Calculated properties

## ordered Mg₀.₅Zn₀.₅S₀.₅Se₀.₅(112̄0) surface [P3m1], 12.1 Å thick film
PBE0@PBE results
computed direct gap E_g,dir: 4.047 eV

## TaNbCN [Pmm2], neutral H interstitial defect (Hᵢ), supercell size: 32 atoms
r2SCAN results
maximum displacement of a host atom from its unrelaxed position: 0.049 Å

## VO₂(001) surface [Pnma], 16.8 Å thick film
WC results
largest on-site spin moment: 0.820 μB

## Cu2ZnSnS4 [I-42m], In substituting for Zn, 1 in 4
LDA results
computed ε(lowest unoccupied) − ε(highest occupied): 0.000 eV